First-principles data

Calculations on the C–N complex (C_{O}–N_{O}) in beta-Ga2O3 (charge 0, spin 1/2, on the O site with 3 Ga at a mean 1.87 Å and the O site with 3 Ga at a mean 1.87 Å, about Cs symmetry, nucleus: Ga with 3 O at 1.83 to 1.86 Å and 1 C at 2.05 Å, 2.05 Å from the atom with the most spin, mean of 2 alike) with HSE06 (remark: this charge is never the stable one; the isotropic part lacks core polarization) yield an A_iso(⁶⁹Ga) of 409 MHz and a b(⁶⁹Ga) (axial hf term, A∥ = a + 2b) of 35.0 MHz.
Calculations on a substitutional Ge impurity at the N site in GaN (charge 0, spin 1/2, about C1 symmetry, nucleus: Ga with 4 N at 1.93 to 1.95 Å, 5.0 Å from the atom with the most spin) with DD-PBE0 on HSE06 geometries (remark: the isotropic part lacks core polarization) yield an A_iso(⁶⁹Ga) of 26.8 MHz and a b(⁶⁹Ga) (axial hf term, A∥ = a + 2b) of 3.57 MHz.
With PBEsol on HSE06 geometries, we obtain for the Zn–H complex (Zn_{Ga}–H_{i}) in ZnGaInO4 [P2/m] (Ga and Zn ordered in rows, charge +1, spin 1/2, about C1 symmetry, nucleus: Ga with 5 O at 1.85 to 2.14 Å, 1.94 Å from the atom with the most spin) (remark: the isotropic part lacks core polarization) an A_iso(⁶⁹Ga) of -40.3 MHz and a b(⁶⁹Ga) (axial hf term, A∥ = a + 2b) of 0.15 MHz.